Simulation summary

We ran r²SCAN's bands fitted to HSE06's (with spin-orbit coupling) on Sr2Cu2ZrS5 [C2/m, no. 12] and found that its Eg of the adopted band structure in HSE06 with spin-orbit interaction is 0.91 eV. We ran r²SCAN's bands fitted to HSE06's (with spin-orbit coupling) on ordered Cd0.2Zn0.8Te [P3m1, no. 156] and found that its Eg of the adopted band structure in HSE06 with spin-orbit interaction is 1.56 eV.